First-principles data

PBEsol on r2SCAN geometries run on AuAl2 in Fm-3m, K dissolved, rich limits from the elemental reference phases or the onset of spontaneous vacancy formation, neglecting secondary compound phases (remark: the same calculation in r2SCAN missed its lab check; may not be converged with the cell's size; this route is in doubt) finished: Au-rich equilibrium activation enthalpy of diffusion via V_Al, with its most stable site as the zero of energy = 1.05 eV, Q (V_Al mechanism, equilibrium, Al-rich, from the most stable site) = 1.73 eV
r2SCAN run on NbAl3 in I4/mmm, dissolved In, rich limits set by the pure elements or spontaneous vacancies, ignoring other compounds (remark: this method missed its lab check) finished: Nb-rich equilibrium activation enthalpy of diffusion via V_Al, with its most stable site as the zero of energy = 2.66 eV, Q (V_Al mechanism, equilibrium, Al-rich, from the most stable site) = 3.30 eV
PBEsol on r2SCAN geometries run on PtAl2 in Fm-3m, K dissolved, rich limits from the elemental reference phases or the onset of spontaneous vacancy formation, neglecting secondary compound phases (remark: the same calculation in r2SCAN missed its lab check; this route is in doubt) finished: Pt-rich equilibrium activation enthalpy of diffusion via V_Al, with its most stable site as the zero of energy = 1.32 eV, Q (V_Al mechanism, equilibrium, Al-rich, from the most stable site) = 3.42 eV